Crystal  System  Method  Remark  C 1s binding energy (referenced to the vacuum level of the adsorbate-free surface, calibrated to one measured line) [eV]
α-cristobalite SiO2(101) with 4.9 single silanols per nm²  C atom (in C8H20HfN2; bonded to 2 H, N and C; C-N 1.45 Å, C-C 1.53 Å) of the adsorbed product of the step O-Hf(NEt2)3* + H → O-Hf(NEt2)2* + HNEt2 (earlier: Hf(NEt2)4 binds at O-H and loses NEt2 as HNEt2), coverage 0.61 per nm²  r2SCAN ΔSCF on r2SCAN+rVV10 geometries  its lab check passed, but had no case like this; the product may have lower forms  291.01
fluorinated monoclinic HfO2(-111), with 18.3 F per nm²  C atom (bonded to O and 2 C) of intact adsorbed acetone, coverage 0.76 per nm²  PBEsol ΔSCF on r2SCAN+rVV10 geometries  its lab check passed, but had no case like this; the surface is metastable, as it has a lower form; a bond of the surface opens; less sure, as electrons probably drifted into a level that the hole pulls down  294.89